Task: estimate the GGA-PBEsol result for TiCoPtAl (F-43m, no. 216) (+1.2% [001] uniaxial strain).
Answer: atomic volume 13.6 Å^3/atom